Computed values

Ba4Sn3PbS8 (space group No. 1) by GGA-PBE -> mixing energy relative to BaSnS2 and BaPbS2 in the P21/c structure 2.728 meV per atom
Ba2SnPbS4 (space group No. 4) by GGA-PBE -> mixing energy relative to BaSnS2 and BaPbS2 in the P21/c structure 2.314 meV per atom